DFT results

Crystal	Symmetry	Theory	Net moment [μB per atom]
ZrPtGe<sub>2</sub>	#129	r2SCAN	0.00
BiInSe2	C2/m	r²SCAN+rVV10	0.00
Na<sub>3</sub>Sr<sub>3</sub>GaP<sub>4</sub>	#186	r2SCAN	0.00
YNbO<sub>4</sub>	#13	HSE06	0.00